Calculations on orthorhombic Rb$_{2}$Na$_{2}$MgZn$_{3}$As$_{4}$ in Fmm2 with hybrid DFT (HSE06) yield a maximum distance from Na to its first-shell neighbors of 3.179 angstrom.